DFT results

Ti2Al5 (space group I4/mmm), neutral Al-on-Ti antisite, 35-atom cell by TPSS => density of electronic states g(E) within roughly 0.4 eV on either side of the Fermi level 0.650 states/eV per atom
tetragonal TiRu5Si4 (space group P4/mmm), As(Si) (site 2 of 2), 1 out of 16 by DFT (r2SCAN) => density of electronic states g(E) within roughly 0.4 eV on either side of the Fermi level 0.249 states/eV per atom
Li2HgHF6 (space group C2/m), neutral Li interstitial, 30-atom cell by hybrid DFT (HSE06) => density of electronic states g(E) within roughly 0.4 eV on either side of the Fermi level 0.185 states/eV per atom
trigonal Sr3FeSn2O9 (space group P-3m1) by LDA+U => density of electronic states g(E) within roughly 0.4 eV on either side of the Fermi level 0.201 states/eV per atom, spin polarization near E_F 43.92 %, maximum local spin moment 3.746 μ_B